reaction Ir(CH3CH(CH2)CH3)(CO)3* → Ir(CH3C(CH2)CH3)(CO)3* + H* on Al/Ir-terminated IrAl(110)
functional: optB88-vdW//rev-vdW-DF2
remark: this method puts whole depositions too far uphill
ΔE_r (each adsorbed species calculated separately): -0.14 eV

dissociation of Al(C2H5)3* into Al(C2H5)2* and C2H5* on the Al/Sc-terminated Al3Sc(111) surface precovered with 10.3 Sc atoms per nm², 1.16 nm² cell
functional: r2SCAN+rVV10//rev-vdW-DF2
remark: the same calculation in rev-vdW-DF2 missed its lab check on clean surfaces' barriers; the surface itself rearranges; the saddle has no imaginary mode on a rigid slab; the program warned about an electronic state
activation energy from the adsorbed reactant: 0.69 eV

the aqueous cleavage of the Si-Si bond of SiH2(OH)-Si(GeH3)3 (a cluster model of SiGe) by water, 3 further explicit waters, in pure water, direct path with no adduct
functional: r2SCAN-D4/SMD//B3LYP-D4
remark: this method missed its lab check
Gibbs free energy of the reactant complex relative to the separated reactants at 25 °C: 14.0 kJ/mol
Gibbs energy of the first transition state relative to the separated reactants (Si-O forms, Si-Si breaks and 2 H transfers, 25 °C): 78.8 kJ/mol
Gibbs free energy change from the separated reactants to the bond-cleaved intermediate bearing a new group on the central atom at 25 °C: 53.5 kJ/mol
free energy of the product complex with respect to the isolated reactants at 25 °C: -66.1 kJ/mol

gas-phase reaction e + MoH6 → MoH5 + H⁺ + 2e
functional: r2SCAN-D4//ωB97X-D3(BJ)
remark: not checked against measurements
minimum energy thermochemically required for the reaction at 0 K: 16.15 eV

splitting of Al(C2H5)2Br* into Al(C2H5)Br* and C2H5* on Al-terminated γ-TiAl(110)
functional: optB88-vdW//rev-vdW-DF2
remark: the same calculation in rev-vdW-DF2 missed its lab check; no saddle, as the path falls straight to the products; the top lies below the separated reactants or products
proposed-path barrier height above the adsorbed initial state: -0.02 eV
peak energy of the proposed reaction pathway with respect to the gaseous reactant: -1.54 eV

gas-phase dissociative electron attachment e⁻ + F3NO → NF3⁻ (much stretched) + O
functional: CCSD(T)//ωB97X-D3(BJ)
remark: not checked against measurements
minimum energy thermochemically required for the reaction at 0 K: 1.55 eV

aqueous reaction Si(NH2)3-NHSiF3 + HF + H3O⁺ (Si–N cleavage, silicon nitride cluster model), 3 further explicit waters, etchant at 1 mol/L, its parts already together, associative path
functional: ωB97M-V/SMD//B3LYP-D4
remark: this method missed its lab check; probably overstates the barrier, as another protonated group would leave first; ωB97M-V's Si-N barriers are far below those from measured etch rates
ΔE‡_elec(gas) contribution to ΔG‡ (25 °C): 87.1 kJ/mol
continuum solvation correction ΔΔG_solv to the free-energy barrier at 25 °C: 15.5 kJ/mol
zero-point correction to the Gibbs free energy barrier at 25 °C: -14.2 kJ/mol
thermal enthalpy component of the free energy barrier at 25 °C: -3.7 kJ/mol
−TΔ‡S (25 °C): 7.8 kJ/mol

an O vacancy near the interface of Al2O3 on As-terminated In0.5Ga0.5As(001), 5.2 Å into the amorphous Al2O3 from interface 1, the upper As-terminated (001) face of In0.5Ga0.5As against Al2O3, at a site bonded to 3 Al, Fermi level at the VBM of In0.5Ga0.5As, against O2 molecules
functional: HSE06 hybrid DFT
remark: one site in one model; not checked against measurements
ΔH_f (q = +1): 5.99 eV
ΔH_f (q = 0): 6.44 eV

wurtzite GaN with B on 16.7% of the cation sites, (0001) film at -3% biaxial strain, one quasi-random Ga40B8N48 cell
functional: r2SCAN+rVV10
remark: not checked against measurements
squared thickness-mode coupling factor k_t²: 0.1 %

Rh(acac)(CO)2 adsorbed on Si-terminated MnP-type RhSi(011) (axes b < a < c), acac: acetylacetonate
functional: r2SCAN+rVV10//rev-vdW-DF2
remark: the same calculation in rev-vdW-DF2 missed its lab check on binding energies
harmonic-oscillator adsorption free energy at 10 Pa, 200 °C: -1.87 eV
harmonic-oscillator adsorption free energy at 10 Pa, 300 °C: -1.58 eV
harmonic-oscillator adsorption free energy at 10 Pa, 400 °C: -1.29 eV

wurtzite AlN (P63mc), Re on Al's site
functional: r2SCAN with HSE06 band edges
zero-phonon transition energy for electron capture by the q = +2 defect: 3.13 eV
Franck-Condon shift d_FC for capture of an electron by a center of charge +2: 0.70 eV
average phonon energy for electron capture in charge state +2: 84 meV
lower bound on the Huang–Rhys factor S for electron capture in charge state +2: 8.4
classical barrier for nonradiative electron capture in the +2 charge state: 2.11 eV
spectral width of the emission at room temperature (e⁻ capture, initial q = +2): 0.59 eV

the gas-phase ion-pair formation e⁻ + TeMe(CF3) → Te(CF3)⁻ + CH3⁺ + e⁻
functional: PBE0-D3(BJ)//ωB97X-D3(BJ)
remark: not checked against measurements
minimum energy thermochemically required for the reaction at 0 K: 9.77 eV

a-InGaZnO (In:Ga:Zn = 1:3:2), Ga atom (bonded to 5 O; to 6 O without the defect; 2.22 Å from the defect) at an O vacancy holding one H (charge -1; as H on metal; the missing O was bonded to 2 Ga and 1 Zn; nearest metals Zn at 1.2 Å, Ga at 1.8 Å, Ga at 2.2 Å, Zn at 3.1 Å and Zn at 3.6 Å)
functional: LAK on r2SCAN geometries
remark: such values missed their lab check; a learned potential made the glass; metals trap two of the electrons, and in HSE06 such forms are almost never as stable as charge +1; includes a lasting rearrangement of the glass
⁷¹Ga quadrupole coupling constant (C_Q): -11.1 MHz

gaseous Si(CH2Ph)(OMe)3, name: (benzyl)trimethoxysilane
functional: ωB97X-D3(BJ)
largest angle subtended at Si by two O atoms: 111 degrees

iridium cluster containing 3 atoms, supported on molybdenum(110), lowest form found, unreacted with the surface
functional: RPBE
remark: the same calculation in r2SCAN+rVV10 missed its lab check
binding energy per atom relative to isolated adatoms (positive = bound): 0.07 eV
energy required to detach a single atom from the cluster onto the bare surface as an isolated adatom: 0.23 eV
formation energy per atom with respect to bulk metal: -0.23 eV
mean adsorption energy per atom relative to free atoms (positive = exothermic): 6.75 eV

wurtzite GaN with Zn on 16.7% of the cation sites and Ti on 16.7% of the cation sites, (0001) film at -2% biaxial strain, one quasi-random Ga32Zn8Ti8N48 cell, single domain
functional: r2SCAN+rVV10
remark: not checked against measurements
C11: 338 GPa
C12: 161 GPa
C13: 124 GPa
C33: 366 GPa
C44: 73 GPa

cubic HfO2 (111) slab model (space group P-43m, 5 cation layers, no substrate), with 4 H2O taken up on each face per 44 Å² cell
functional: r2SCAN+rVV10
remark: not checked against measurements; the film left that phase as it relaxed, and what it became depends on the search; some molecules are loosely bound and turn easily; sensitive to the arrangement of H
average bond length d_avg in cation layer 1 counted from the side where the vacuum level is higher: 2.104 angstrom
average bond length d_avg in cation layer 2 counted from the side where the vacuum level is higher: 2.098 angstrom
average bond length d_avg in cation layer 3 counted from the side where the vacuum level is higher: 2.102 angstrom
average bond length d_avg in cation layer 4 counted from the side where the vacuum level is higher: 2.103 angstrom
average bond length d_avg in cation layer 5 counted from the side where the vacuum level is higher: 2.111 angstrom

pristine rhodium (111) substrate, surface Rh atom (bonded to 9 Rh, and to N of the adsorbate; 0.3 Å above the adsorbate-free surface's top heavy atom; one of 3 alike) beside intact adsorbed ZrCp(NMe2)3, coverage 1.01 per nm²
functional: RPBE ΔSCF on r2SCAN+rVV10 geometries
remark: its lab check passed, but had no case like this
Rh 3d5/2 core-level binding energy (CLBE, Fermi-level reference, aligned to one measured peak): 307.15 eV
Rh 3d5/2 core-level shift with respect to the substrate line: -0.07 eV

initially bare amorphous InGaZnO4, after adsorbing 1.7 HCl per nm², reaction HCl(g) → HCl(surface, split or whole), 1.16 nm² cell
functional: RPBE//r2SCAN+rVV10
remark: not checked against measurements; a rebuilt layer, which a real surface needn't reach; one patch of a glass that a learned potential made
integral reaction energy at this coverage, averaged from zero coverage: -1.71 eV
mean energy of reaction for raising the coverage from 0.9 per nm² to this value: -1.58 eV

baddeleyite (zirconium(IV) oxide), Sb_Zr defect, charge +1
functional: PBEsol (partly with r2SCAN force constants) + T-matrix
remark: not checked against measurements; the defect's scattering is probably a little low; a weak resonance can come from the cell's size; the host's anharmonic force constants fit less well than usual
phonon frequency at the scattering resonance: 2.0 THz

W single atom + V_Se(top) in free-standing 1H-MoSe2 monolayer, where it lands from below
functional: r2SCAN+rVV10
remark: the spin state depends on the k-mesh
site-projected moment of W (Hirshfeld scheme): 0.66 Bohr magnetons
spin moment of the whole cell (N↑ − N↓): 2 Bohr magnetons

SrTiO3 (perovskite, 8 f.u. cell, 4 Ca in place of Sr), one quasi-random cell, (001) film at +3% biaxial strain, space group Pm, pseudocubic axes a ≤ b
functional: r2SCAN+rVV10
remark: not checked against measurements; the perovskite cell's tilts and polarity may come from its cation order; for one orientation of the dopants; the cell is polar, so this may be a frozen ferroelectric's response; omits the quantum motion that keeps real SrTiO3 non-polar; includes local shifts around the defects
formal-charge ionic polarization: 39.6 μC/cm²

W_Ta substitutional defect in amorphous TaC, mean over sites
functional: r2SCAN meta-GGA
remark: a learned potential made the glass
Q_B(W): 1.04 e
volume assigned to tungsten by Bader partitioning of the charge density: 15.1 Å3
magnetic moment of the tungsten atom, m(W): 0.0 Bohr magnetons
distance from W to its nearest neighbor: 2.12 angstrom

gas-phase SH⁺ formation via e⁻ + Ti(SH)4 → Ti(SH)3 + SH⁺ + 2e⁻
functional: ωB97M-V//ωB97X-D3(BJ)
remark: not checked against measurements; unsure, as CCSD(T) disagrees
minimum energy thermochemically required for the reaction at 0 K: 13.21 eV